Simulation summary

Pd3Sn4 in R-3m
functional: PET-MAD-S 1.6 (machine-learned potential)
lowest zone-center optical phonon frequency (negative if imaginary): 61.12 cm⁻¹

CoPtCu6 in P-6m2
functional: PET-OMat-S (machine-learned potential)
lowest zone-center optical phonon frequency (negative if imaginary): 90.79 cm⁻¹

C4H2N2O4 in #14, at 3 GPa
functional: rVV10
lowest zone-center optical phonon frequency (negative if imaginary): 101.1 cm⁻¹

W5Al4 in #139
functional: DFT-PBEsol
lowest zone-center optical phonon frequency (negative if imaginary): -60.98 cm⁻¹

Ag3Ga2FeSeS5 in P1
functional: PET-OMat-S (machine-learned potential)
lowest zone-center optical phonon frequency (negative if imaginary): 33.93 cm⁻¹

ScAgZn6 in P4/mmm
functional: SevenNet-0 (machine-learned potential)
remark: doubtful: it relaxed to a cell whose proportions differ from the given one's by over 8%
lowest zone-center optical phonon frequency (negative if imaginary): 39.10 cm⁻¹

Pt4TaBa2Si3 in #115
functional: PET-OMat-S (machine-learned potential)
lowest zone-center optical phonon frequency (negative if imaginary): 33.96 cm⁻¹

FeIr4Ni2Pd in Pm
functional: SevenNet-0 (machine-learned potential)
lowest zone-center optical phonon frequency (negative if imaginary): 46.88 cm⁻¹

rhombohedral potassium niobate in #160, -1% biaxial strain in the (10-10) plane
functional: DFT-PBEsol
lowest zone-center optical phonon frequency (negative if imaginary): 144.5 cm⁻¹
relative permittivity εr (electronic contribution, averaged over directions): 5.612
long-wavelength index of refraction (isotropic average): 2.369
experiment: unstrained KNbO3 (Amm2): electronic permittivity = 4.69, refractive index = 2.33 (at 633 nm)

GaNiCo2 in #123
functional: MACE-MPA-0 (machine-learned potential)
lowest zone-center optical phonon frequency (negative if imaginary): 116.7 cm⁻¹

Ni3PtSi2 in #187
functional: MACE-MPA-0 (machine-learned potential)
lowest zone-center optical phonon frequency (negative if imaginary): -111.8 cm⁻¹

Al5Rh2Ti in #10
functional: DFT-PBEsol
lowest zone-center optical phonon frequency (negative if imaginary): 53.62 cm⁻¹